Computed values

| Formula | Case | Method | Remark | Mean F-Si ICOHP (added F bonded to 1 Si) [eV] | Mean F-Si bond order ICOBI (added F bonded to 1 Si) |
|---|---|---|---|---|---|
| rearranged form of amorphous Si3N4 with F and NH, after replacing 3.4 N per nm² by 3 F each | 1.16 nm² slab cell | r²SCAN+rVV10 | a rebuilt layer, which a real surface needn't reach; from a provisional projection; one patch of a glass that a learned potential made | -8.89 | 0.66 |
| α-quartz SiO2(0001) with 9.7 nm⁻² geminal silanols, after F substitution of 9.7 nm⁻² OH | 1.44 nm² slab cell | r²SCAN+rVV10 | from a provisional projection | -9.21 | 0.69 |